Simulation summary

Y2MoNbSi2 (space group P-4m2)
functional: PET-OMat-S (machine-learned potential)
elastic constant C<sub>11</sub>: 116.3 GPa
elastic constant C<sub>12</sub>: 130.9 GPa
elastic constant C<sub>13</sub>: 61.56 GPa
elastic constant C<sub>33</sub>: 167.8 GPa
elastic constant C<sub>44</sub>: 62.60 GPa

MgSnHg<sub>2</sub>S<sub>4</sub> (space group I-42m)
functional: HISS
remark: doubtful: the cell is unstable against strain in DFT
elastic constant C<sub>11</sub>: 70.35 GPa
elastic constant C<sub>12</sub>: 55.37 GPa
elastic constant C<sub>13</sub>: 49.99 GPa
elastic constant C<sub>33</sub>: 60.44 GPa
elastic constant C<sub>44</sub>: -24.62 GPa

MgSn<sub>2</sub>S<sub>3</sub> (space group I4/mmm)
functional: PET-OMAD-S (machine-learned potential)
elastic constant C<sub>11</sub>: 94.53 GPa
elastic constant C<sub>12</sub>: 59.19 GPa
elastic constant C<sub>13</sub>: 25.35 GPa
elastic constant C<sub>33</sub>: 94.02 GPa
elastic constant C<sub>44</sub>: -18.28 GPa

Ga<sub>3</sub>Al<sub>2</sub>N<sub>2</sub>Sb<sub>3</sub> (space group I-4m2)
functional: PET-MAD-S 1.6 (machine-learned potential)
elastic constant C<sub>11</sub>: 69.21 GPa
elastic constant C<sub>12</sub>: 88.08 GPa
elastic constant C<sub>13</sub>: 70.15 GPa
elastic constant C<sub>33</sub>: 106.8 GPa
elastic constant C<sub>44</sub>: 23.56 GPa